Ba3MgSe4 [#221] | vdW-DF3-opt1 | average volume per atom: 32.8 Å^3/atom
Al2CuNiRu [#107], +2.4% uniaxial strain along [110] | SevenNet-l3i5 (machine-learned potential) | average volume per atom: 12.8 Å^3/atom
La4Lu2O9 [#164] | r2SCAN meta-GGA | E_f: -3.67 eV/atom
ordered Cs0.5K0.5SbO2 [#5] | HSE06 hybrid DFT | maximum zone-centre phonon frequency ω_max of the modelled cell: 640.2 cm^-1 | formation energy referenced to the C2/c phases of CsSbO2 and KSbO2: 13.00 meV atom⁻¹
AuInO4Ra2 [#123], +1.5% biaxial strain in the (110) plane, other dimensions held | DFT (PBEsol) | energy difference ΔE with respect to the unstrained lattice: 5.495 meV atom⁻¹ | average in-plane stress (σ_xx + σ_yy)/2 (tensile > 0): 3.012 GPa
Au [#166] | rSCAN | DOS near E_F (about ±0.2 eV): 0.278 states/eV per atom | ⟨v_F⟩: 13.65 10⁵ m/s
PtO [P42/mmc] | r2SCAN meta-GGA (remark: without LO-TO splitting) | highest phonon wavenumber at q = 0 (without LO–TO splitting): 642 cm^-1 [experiment: highest zone-centre phonon = 657 cm⁻¹ (B1g, highest of Raman-active modes only, Raman scattering)]
Ge2Pb3Si3 [#25] | BEEF-vdW | E_f: 0.34 eV/atom